Simulation summary

At the DFT (PBE) level, PtCoGeSi (space group No. 6) shows a computed electronic band gap of 0.00 eV. At the DFT (PBEsol) level, GaIn<sub>3</sub>Cu<sub>4</sub>O<sub>8</sub> (space group No. 10) (under uniaxial strain of +3% in the [100] direction) shows a maximum first-shell Ga–neighbour separation r<sub>max</sub> of 2.059 angstrom and a mean transverse normal strain of -0.750 %.